Simulation summary

compound	case	theory	remark	mixing energy relative to isostructural BiSbTe<sub>3</sub> and InSbTe<sub>3</sub> sheets [meV atom⁻¹]
InBiSb<sub>2</sub>Te<sub>6</sub>	2D slab	PBE	doubtful: it includes the strain energy of another functional's geometry	4.439